Simulation summary

* wurtzite gallium(III) nitride (P6<sub>3</sub>mc), substitutional cobalt impurity at the gallium site, charge +1, spin 5/2, about C3v symmetry, nucleus: Ga with 4 N at 1.94 to 1.95 Å, 4.51 Å from the atom with the most spin, mean of 3 alike: HSE06 (remark: the isotropic part lacks core polarization) isotropic ⁶⁹Ga hyperfine coupling a -0.75 MHz, axial ⁶⁹Ga hyperfine coupling b (A∥ = a + 2b) 0.18 MHz